Calculated properties

BaGa₂As₂ in No. 14, self-trapped hole (STH)
functional: r2SCAN+rVV10
remark: no self-trapped carrier was found
trapping energy: 0.00 eV

RhPSe in No. 198, self-localized electron
functional: r2SCAN
remark: no self-trapped carrier was found
trapping energy: 0.00 eV

ordered ZnTe₀.₈S₀.₂ in No. 44, self-trapped hole (STH)
functional: r2SCAN+rVV10
remark: no self-trapped carrier was found
trapping energy: 0.00 eV

Cd₂Sn₂SbP₃ in No. 5, self-trapped hole (STH)
functional: r2SCAN+rVV10
remark: no self-trapped carrier was found
trapping energy: 0.00 eV

Cd2TeSe in P-4m2, self-trapped hole
functional: r2SCAN+rVV10
remark: no self-trapped carrier was found
trapping energy: 0.00 eV

NaP₁₅ in No. 2, self-trapped hole (STH)
functional: r2SCAN+rVV10
trapping energy: 0.07 eV
height of the level above the top of the valence band: 0.21 eV
lattice deformation energy: 0.14 eV

MgHgSn₂P₄ in No. 82, self-localized electron
functional: r2SCAN+rVV10
remark: no self-trapped carrier was found
trapping energy: 0.00 eV

BaCuScTe2Se in Cmcm, self-trapped hole
functional: r2SCAN+rVV10
remark: no self-trapped carrier was found
trapping energy: 0.00 eV